{"compound": "La2PtO4", "space_group": "I4/mmm", "method": "PBEsol", "ρ_calc [g cm⁻³]": 8.613, "mean nearest-neighbour distance [Å]": 2.076, "unit-cell parameter a [Å]": 3.900, "length of lattice vector c [Å]": 13.61, "average distance from the Pt site to its 4 nearest neighbors [Å]": 1.950}
{"compound": "ZnSiP2", "space_group": "R3m", "expt.": "ZnSiP2 (I-42d): density 3.39 g/cm³ (X-ray)", "method": "PBEsol", "ρ_calc [g cm⁻³]": 3.411, "mean nearest-neighbour distance [Å]": 2.246, "unit-cell parameter a [Å]": 3.774, "length of lattice vector c [Å]": 18.40, "first-shell ⟨d⟩ at the P site [Å]": 2.334}
{"compound": "WMoO6", "space_group": "Fm-3m", "system": "+2.4% equibiaxial strain in (001)", "method": "r2SCAN", "ρ_calc [g cm⁻³]": 5.438, "mean nearest-neighbour distance [Å]": 1.898, "shortest bond length from Mo to its first coordination sphere [Å]": 1.853, "d_max from Mo to its first coordination shell [Å]": 1.966, "strain component in the direction normal to (001) [%]": -0.324}
{"compound": "2H-InAs", "expt.": "a = 4.274 Å (wurtzite); InAs (zincblende, F-43m): density 5.7 g/cm³ (298 K)", "method": "PBE", "ρ_calc [g cm⁻³]": 5.318, "mean nearest-neighbour distance [Å]": 2.677, "unit-cell parameter a [Å]": 4.367, "length of lattice vector c [Å]": 7.174, "average distance from the As site to its 4 nearest neighbors [Å]": 2.680}